Within BEEF-vdW, a neutral vacant Al site in CoAl2 [P4/mmm, No. 123] (24-atom cell) is found to have a mean density of states in a window of roughly ±0.4 eV centred on EF of 0.464 states/eV per atom.

VH4O2ICl [Cm, No. 8] was studied in HSE06 (remark: not the ground state), where its calculated band gap Eg equals 3.5 eV.

Within RS-DDH, a neutral native Se interstitial in Ac2MnO2Se2 [P-1, No. 2] (28-atom cell) is found to have a calculated widest DOS gap near the Fermi level EF of 2.660 eV, a calculated HOMO-LUMO energy gap ΔEHL of 2.660 eV, a net spin magnetisation per cell of 0.000 Bohr magnetons and a maximum local spin moment of 4.207 Bohr magnetons.

AgP3O8 (1 1 0) [C2/m, No. 12] (8.2 Å film) was studied in PBEsol, where its E_vac − E_VBM equals 6.3 eV.

Within TM, Ta substituting for Y in YIr2 [P63/mmc] (8.33% Ta) is found to have a mean density of states in a window of roughly ±0.4 eV centred on EF of 0.676 states/eV per atom.

An Au dopant on a Ru site (site 4 of 4) in Ru4Co9Cu [P3m1, No. 156] (25% Au) was studied in PBEsol, where its unit cell dimension a equals 2.582 angstrom, its lattice parameter c equals 28.44 angstrom, its ⟨d⟩ from the doped site to its 12 NNs equals 2.664 angstrom and its ΔV_atom/V_atom equals 2.993 %.

A neutral vacant W site (site 1 of 2) in W2Ru5Co [Amm2, No. 38] (32-atom cell) was studied in HSEsol, where its mean density of states in a window of roughly ±0.4 eV centred on EF equals 0.578 states/eV per atom.

barium nickelate (11-20) [P63mc, No. 186] (11.2 Å film) was studied in HSE12, where its E_vac − E_VBM equals 6.7 eV.

Within PBEsol, TiWMoCo5 [Amm2, No. 38] is found to have an average volume per atom of 12 Å³ per atom.

The (010) surface of ZrTi5C6 [C2/m] (4.6 Å film) was studied in r2SCAN+SOC, where its electron work function equals 4.1 eV.

Within HSE06, silicon carbide (0 1 0) [Amm2, No. 38] (9.4 Å film) (remark: doubtful: it includes the strain energy of another functional's geometry) is found to have a specific surface energy of 2.7 J m-2. Measurements on SiC (hexagonal, P63mc) find a mean surface energy of 3 J/m².

Within r2SCAN, a neutral vacant As site (site 1 of 3) in Al6PAs5 [P-4m2, No. 115] (48-atom cell) (remark: doubtful) is found to have a calculated widest DOS gap near the Fermi level EF of 0.826 eV.

A neutral vacant I site (4-fold site) in O2I [P21/c, No. 14] (24-atom cell, O-rich) was studied in rVV10, where its formation enthalpy equals 0.9 eV.

Within WC, an Ag dopant on a Ge site in thortveitite-type scandium pyrogermanate (1 in 6) is found to have a net spin magnetisation per cell of 1 Bohr magnetons and a maximum local spin moment of 0.519 Bohr magnetons.

A sheet of Li2PdBr6 [P-31m] (1 layer) was studied in PBEsol+DMFT, where its long-time d-shell moment in the paramagnet (maximum over sites) equals 0.000 Bohr magnetons and its largest equal-time local magnetic moment of any d shell equals 1.005 Bohr magnetons.

Within HSE06, the (010) surface of Au4Cu2Zn3 [C2/m] (7.6 Å film) (remark: doubtful) is found to have a mean density of states in a window of roughly ±0.2 eV centred on EF of 0.276 states/eV per atom.